rVV10 gives C8H20Cl4Se2Sn (P21/c) (at 2 GPa) a hole mass (harmonic mean over directions) of 2.403 m_e.

PET-OMat-S (machine-learned potential) gives ZrTi3Co2Pb2 (Pm, #6) a lowest optical phonon at the zone centre (negative if imaginary) of 73.85 cm⁻¹.

DFT-PBEsol predicts that MnGe4Se5 (Immm, #71) has a formation energy of -0.2 eV/atom.

DFT-r2SCAN gives TiCo2NiAl2 (Amm2, #38) a formation energy of -0.5 eV/atom.

DFT-HSE06 predicts that Ca4FeNi2C5 (C2/m) (-1.5% biaxial strain in the (001) plane) (remark: not the ground state) has a calculated band gap of 0.0 eV.

MACE-MPA-0 (machine-learned potential) predicts that Li2Al (Cmcm, #63) has a volume of 17 Å³/atom.

DFT-HSE06 gives Ti6CoPd (I4/mmm, #139) an elastic constant C33 of 160.8 GPa, an elastic constant C44 of 86.51 GPa, a Poisson's ratio (Hill average) of 0.308, a longitudinal speed of sound in a polycrystal of 6.131 km/s, a transverse speed of sound in a polycrystal of 3.227 km/s and an elastic Debye temperature of 430.4 K.

HSE06+D3 gives C5H9Br4Hg2NO2 (P1, #1) (fixed C5H9Cl4Hg2NO2 cell) an electron effective mass of 0.76 m_e.

DFT (LDA) gives Nb4Ga2BC (P312, #149) (remark: doubtful: it includes the strain energy of another functional's geometry) a formation energy of -0.6 eV/atom.

GW (G0W0 from r2SCAN) gives Cd2BiSbO6 (R-3, #148) (fixed Zn2BiSbO6 cell) an onset of strong absorption (10 per μm) of 4.374 eV, a reflectance at 589 nm of 12.88 %, a refractive index at 589 nm of 2.119, an extinction coefficient at 589 nm of 0.000, a refractive index at 193 nm of 2.385 and an extinction coefficient at 193 nm of 0.925.

EAM (force field) predicts that Co2Cu5Al (R-3m, #166) (remark: without LO-TO splitting) has a highest zone-center phonon of 288 cm-1.

PET-MAD-S 1.6 (machine-learned potential) gives Y3Ru2In (P4/mmm, #123) (under uniaxial strain of +1% in the [100] direction) an energy relative to the unstrained cell of 1.078 meV/atom and a uniaxial stress, positive in tension of 1.538 GPa.

DSH gives ScBiO4 (Cmmm, #65) (external pressure of 6 GPa) a calculated band gap of 3.1 eV.

optPBE-vdW predicts that Ni2AuSn4 (R-3m) has a formation energy of -0.2 eV/atom.

BEEF-vdW predicts that Ti2RuGe2 (P4/mbm, #127) has a volume of 16 Å³/atom.

DFT-PBEsol gives Ti4NbCo5 (P4/mmm) (at 16 GPa) a volume of 12 Å³/atom.

r2SCAN+D3(BJ) predicts that TlGaSTe (P3m1) (+3% biaxial strain in the (0001) plane) has a lattice constant a of 4.120 Å, a lattice constant c of 16.27 Å, a density of 6.025 g/cm³, a mean distance to the nearest neighbour of 2.628 Å, a shortest distance from Tl to its first shell of neighbours of 2.612 Å and a longest distance from Tl to its first shell of neighbours of 2.853 Å.

DFT-PBEsol predicts that CsAgS3 (C2/c, #15) (biaxial ε_∥ = +2%, (001) plane) has a volume of 27 Å³/atom.

DFT-PBEsol predicts that NaBaTiBiO6 (F-43m, #216) (biaxial ε_∥ = -0.5%, (001) plane) has an energy relative to the unstrained cell of 0.806 meV/atom and a mean in-plane stress, positive in tension of -1.697 GPa.

DFT-r2SCAN predicts that PbCd2STe2 (Imm2, #44) (biaxial ε_∥ = +1%, (001) plane) has an energy relative to the unstrained cell of 0.539 meV/atom and a mean in-plane stress, positive in tension of 0.267 GPa.

DFT-r2SCAN predicts that Rb2AgTlF6 (C2/m, #12) (under uniaxial strain of +1% in the [100] direction) has a volume of 18 Å³/atom.

DFT-PBEsol gives CaZn2O3 (I-4m2) a shear modulus (Hill average) of 24.31 GPa, a Young's modulus (Hill average) of 68.20 GPa, an elastic constant C11 of 186.0 GPa, an elastic constant C12 of 74.49 GPa and an elastic constant C13 of 107.2 GPa.

DFT (LDA) predicts that C6H2Cl2N2O (P212121, #19) (fixed C6H2Br2N2O cell) has a calculated band gap of 2.0 eV.

r2SCAN+D3(BJ) predicts that CdI2-type silicon disulfide (P-3m1, #164) (under +2.25% shear between [0001] and [1-100]) has a calculated band gap of 1.7 eV.

DFT-r2SCAN predicts that Ag7Cu (R-3m) (-2% biaxial strain in the (0001) plane) has a volume of 16 Å³/atom.

r2SCAN+rVV10 predicts that Ta3Ti3Ir2 (R32, #155) (fixed Zr3Ti3Ir2 cell) has a density of states within about 0.2 eV of the Fermi level of 0.802 states/eV per atom.

DFT-r2SCAN gives ScInAl2O6 (P-3m1, #164) a formation energy of -3.1 eV/atom.

DFT-r2SCAN gives Nb3RuMo4 (P4/mmm) a volume of 16 Å³/atom.

PBEsol+SOC predicts that CuSO4 (C2/c) has a magnetic moment of 0.2 μB/atom.

DFT-r2SCAN predicts that Mg2Pb5S5Se2 (R3m, #160) has an electron effective mass of 0.32 m_e.

DFT-HSE06 gives Sr2NaAuO4 (P4/mmm, #123) a calculated band gap of 3.2 eV.

PET-OMat-S (machine-learned potential) predicts that Fe6PtNi (P4/mmm, #123) (33% unlike-species pairs, P4/mmm ordering) (remark: doubtful: it relaxed to a cell whose proportions differ from the given one's by over 8%) has a volume of 12 Å³/atom.